Computed values

Formula, Space group, Case, Theory, Remark, Highest phonon wavenumber at q = 0 (without LO–TO splitting) [cm^-1]
SnGe3Si6, "R3m, rhombohedral", "biaxial ε∥ = -1.2%, (0001) plane", DFT (PBEsol), without LO-TO splitting, 475